First-principles data

Formula & Space group & Functional & Remark & Result \\
\hline
tetragonal Nd1 Rb1 Te4 & P4/nbm, No. 125 & r2SCAN+rVV10 & - & band centre from the valence band top (filled shells, Te 5p) -2.84 eV \\
tetragonal Ga1 In3 Sc4 & P4/mmm, No. 123 & r2SCAN & - & mean interband ε2 from 800 to 2500 nm 26 \\
cubic Ba6 In2 O1 & Fm-3m, No. 225 & r2SCAN & - & interband ε2 (3 eV) 7.2; interband ε2 (5 eV) 3.9 \\
tetragonal Ag1 Se3 & I4/mmm, No. 139 & r2SCAN & - & states at the Fermi level 0.23 per eV per atom \\
orthorhombic Fe3 Ir1 & Pmmn, No. 59 & r2SCAN & - & states at Fermi level with spin-orbit coupling 0.69 per eV per atom; cohesive energy with spin-orbit coupling 5.06 eV/atom \\
orthorhombic As2 Mn1 Rh1 & Pmn21, No. 31 & r2SCAN & - & mean Bader charge (Mn) 0.91 e; mean Bader charge (Rh) -0.17 e; mean Bader charge (As) -0.37 e \\
tetragonal Ag1 Cu2 Zn2 & P4/mbm, No. 127 & r2SCAN & - & absorption of a small sphere in water (400 to 700 nm) 17 μm²/μm³; absorption of a small sphere in water (700 to 1350 nm) 3.4 μm²/μm³ \\
tetragonal Hf1 Nb1 O1 Zr2 & P4/mmm, No. 123 & r2SCAN & - & electrons per atom (filled shells, Hf 5d) 2.8; band centre from the Fermi level (filled shells, Hf 5d) -2.16 eV; electrons per atom (filled shells, Zr 4d) 2.9; band centre from the Fermi level (filled shells, Zr 4d) -1.96 eV; electrons per atom (filled shells, Nb 4d) 4.3; band centre from the Fermi level (filled shells, Nb 4d) -1.54 eV \\
triclinic Ni1 O10 Ta2 Te2 & P-1, No. 2 & r2SCAN+U & - & electrons per atom (filled shells, Ni 3d) 8.2; band centre from the valence band top (filled shells, Ni 3d) -2.28 eV; electrons per atom (filled shells, Ta 5d) 2.4; band centre from the valence band top (filled shells, Ta 5d) -3.83 eV; electrons per atom (filled shells, Te 5s) 1.4; band centre from the valence band top (filled shells, Te 5s) -8.31 eV \\
orthorhombic Rh3 V1 Zn2 & Cmmm, No. 65 & r2SCAN & - & permittivity at 633 nm (ε1) 14; permittivity at 633 nm (ε2) 34 \\
tetragonal Hf2 Ru1 Ta2 & I4/mmm, No. 139 & r2SCAN & - & absorption of a small sphere in water (400 to 700 nm) 13 μm²/μm³; absorption of a small sphere in water (700 to 1350 nm) 5.8 μm²/μm³ \\
CuAu-I-type MnPd & - & r2SCAN & metallic, and in good metals electrons carry most of the heat & electronic thermal conductivity by Wiedemann Franz at 300 K (PBEsol) 61 W/(m K); bulk over shear modulus 1.95; longitudinal sound speed 5.14 km/s; transverse sound speed 2.84 km/s; mean sound speed 3.16 km/s; Debye temperature 385 K; minimum lattice thermal conductivity 1.0 W/(m K) \\